{"compound": "Ruddlesden-Popper Sr2TiO4", "space_group": "I4/mmm", "system": "(100) surface, 5.8 Å film", "method": "HSE06", "calculated minimum vertical band gap [eV]": 3.551}
{"compound": "(1 1 0) Rb4HfTe4 surface", "space_group": "I-42m, no. 121", "system": "d_slab = 20.9 Å", "method": "r2SCAN", "calculated minimum vertical band gap [eV]": 2.589}
{"compound": "(0 0 1) CsO3 surface", "space_group": "P21/c, no. 14", "system": "d_slab = 7.7 Å", "method": "LDA", "calculated minimum vertical band gap [eV]": 0.697}
{"compound": "BaScCuTe3", "space_group": "P21/m", "system": "(110) surface, 7.6 Å film", "method": "HSE06", "calculated minimum vertical band gap [eV]": 1.791}
{"compound": "SiO2", "system": "(10-11)-oriented slab, about 14 Å thick, with sulfur in place of the outermost oxygen", "method": "HSE06", "calculated minimum vertical band gap [eV]": 2.394}
{"compound": "TlAlMo2O8", "space_group": "P-3m1, no. 164", "method": "HSE06", "calculated minimum vertical band gap [eV]": 5.335}
{"compound": "(1 0 0) IrBiSe surface", "space_group": "P21/c, no. 14", "system": "d_slab = 12.7 Å", "method": "LDA", "remark": "doubtful: the gap is so narrow that the bands may be crossed or inverted", "calculated minimum vertical band gap [eV]": 0.168}
{"compound": "(1 1 0) CdPo surface", "space_group": "F-43m, no. 216", "system": "d_slab = 14.2 Å", "method": "N12-SX", "calculated minimum vertical band gap [eV]": 1.009}